Calculations on O₂-based thermal ALD of rhodium on Rh(111) from the acetylacetonate precursor Rh(C₂H₄)₂(acac) (doses: 10 Pa for 2 s then 100 Pa for 10 s, with 5 s purges, acac: acetylacetonate) with a mean-field microkinetic model on optB88-vdW//rev-vdW-DF2 (worse than guessing on published processes) (remark: this model missed its lab check; depends on steps whose barriers are unknown; the model has no sink for the precursor's carbon, so any that stays limits growth) yield a T_min of the ALD window (scan range 50–400 °C) of 125 °C.
Calculations on thermal ALD of Ru on Ru(0001) from Ru(acac)2(CO)2, then N2H4 (doses: 10 Pa for 2 s then 100 Pa for 10 s, with 5 s purges, acac: acetylacetonate) with a mean-field microkinetic model on optB88-vdW//rev-vdW-DF2 (worse than guessing on published processes) (remark: this model missed its lab check; the model has no sink for the precursor's carbon, so any that stays limits growth) yield a T_min of the ALD window (scan range 50–400 °C) of 300 °C.
With a mean-field microkinetic model on rev-vdW-DF2 (worse than guessing on published processes), we obtain for thermal ALD of Ir on Ir(111) from Ir(MeCp)(chd), then N2H4 (doses: 10 Pa for 2 s then 100 Pa for 10 s, with 5 s purges, chd: 1,3-cyclohexadiene) (remark: this model missed its lab check; the model has no sink for the precursor's carbon, so any that stays limits growth; the precursor may go on decomposing, so the real window may end far lower; the film may be impure) a T_min of the ALD window (scan range 50–400 °C) of 400 °C.